Computed values

Compound, System, Functional, net magnetic moment of the defect with charge -1 [μ_B]
silicon, pair made of Pt on a lattice site and Bi on a lattice site, HSE06, 0